First-principles data

Compound & Case & Functional & Remark & Activation barrier from the adsorbed reactant [eV] & Energy of the transition state relative to the gas-phase reactant [eV] \\
\hline
the reaction IrF6* → IrF5* + F* on Ir(211) precovered with 3.7 B per nm² & 1.09 nm² cell & r²SCAN+rVV10//rev-vdW-DF2 & the same calculation in rev-vdW-DF2 missed its lab check on clean surfaces' barriers; further bonds break past the saddle & 0.16 & -4.45 \\